Calculations on the (001) surface plane of IrCu₂Zn intermetallic (C2/m, No. 12) (slab: large) with BEEF-vdW, on RPBE's structures yield an energy of adsorption Ead of oxygen at the BEEF-vdW level of 0.35 eV, an E_ads of CO (BEEF-vdW) of -0.68 eV and an oxygen adsorption energy minus CO adsorption energy calculated with the BEEF-vdW functional of 1.04 eV.
With BEEF-vdW, on RPBE's structures, we obtain for the (10-11) surface of Ag4MgNi3O8 (R-3m) (slab: large) an energy of adsorption Ead of oxygen at the BEEF-vdW level of 2.82 eV, an E_ads of OOH (BEEF-vdW) of 3.61 eV and an oxygen adsorption energy minus OOH adsorption energy calculated with the BEEF-vdW functional of -0.79 eV.
With BEEF-vdW, on RPBE's structures, we obtain for the (011̄3) surface plane of hafnium zirconium mercury carbide Hf₂Zr₂Hg₂C₃ (P3̄m1, No. 164) (slab: large) an energy of adsorption Ead of oxygen at the BEEF-vdW level of -1.89 eV.